[HSE06] O vacancy near the interface of SiO2 on polar 4H-SiC surfaces, a-SiO2, 5.0 Å from interface 1 with the Si-terminated (0001) face of 4H-SiC (remark: one site in one model; shallow levels aren't counted): charge state stable throughout the bandgap of 4H-SiC = 0.00 e